[r²SCAN] Ge (germanium) (Fd-3m), substitutional N on the Ge site at a perfect screw dislocation, Burgers vector 1/2⟨110⟩, line along ⟨110⟩, core structure: glide set, reconstructed with a double period, one defect per 16.1 Å of line: distance between N and its closest neighboring atom at the core, charge -1 = 1.90 angstrom, Loewdin partial charge of the nitrogen atom at the dislocation core, for overall defect charge -1 = -0.76 e, core-centre distance of the minimum-energy site, charge -1 = 1.2 angstrom, excess Voronoi volume of its most stable site in the clean dislocation core, for charge state -1 = 5.3 %